| Formula | Space group | Functional | Distance from the electrons' edge to the other spin's [eV] | Electrons' distance to the next band at their edge [eV] | Holes' least distance to the next band, among the states near their edge [eV] | Hole mass in the lightest direction [mₑ] | Hole mass in the heaviest direction [mₑ] | Distance from the holes' edge to the other spin's [eV] |
|---|---|---|---|---|---|---|---|---|
| dolomite-type MgSnB₂O₆ | - | a calculation of effective masses (r2SCAN on HSE06's structure, without spin-orbit coupling) | 0.00 | 2.74 | 0.00 | 2.47 | 14.23 | 0.00 |
| Sn₂TiO₆ | P4₂/mnm | a calculation of effective masses (r2SCAN on HSE06's structure, without spin-orbit coupling) | 0.00 | 1.05 | 0.33 | 1.51 | 1.95 | 0.00 |